| compound | space group | theory | volume [Å³ per atom] |
|---|---|---|---|
| YLiGe$_2$O$_6$ | C2/c | r2SCAN | 13 |
| Tc2SbO6 | C2/c | r2SCAN | 12 |
| Ni2Ru3Rh6 | P-1 | r2SCAN | 13 |
| Ca2AcNbN4 | Pmn21 | r2SCAN | 18 |
| Zr5AgSn3 | P63/mcm | r2SCAN | 22 |
| Li2BaSb2 | I4/mmm | r2SCAN+rVV10 | 27 |
| LuFe5P3 | Pnma | r2SCAN | 13 |
| ZrYSr$_2$O$_6$ | P2$_1$/c | r2SCAN | 15 |
| Au4Sb | Imma | r2SCAN | 19 |
| SnCs$_2$IBr$_3$ | I4mm | r2SCAN+rVV10 | 44 |
| MgAgLiBr$_4$ | Imma | r2SCAN+rVV10 | 26 |
| TcPaSiH$_2$ | Cmcm | r2SCAN | 12 |
| PdAu2Zn2 | R-3m | r2SCAN | 15 |
| In$_3$RhMgSc | Pmma | r2SCAN | 21 |
| MgFe$_4$P$_4$O$_{16}$ | P$\bar{1}$ | r2SCAN+U | 11 |
| BiLaS$_3$ | P2$_1$/m | r2SCAN+rVV10 | 25 |